Simulation summary

compound; functional; result
Pm-3m CuAu3(111) on P63/mmc BaAgSb(0001); r2SCAN+rVV10; "shortest distance across 3.19 Å; interface dipole 3.63 eV"
ZrSeS/HfS2 van der Waals heterostructure; r2SCAN+rVV10 with HSE06 band edges; electron barrier from the lower sheet into the upper -0.004 eV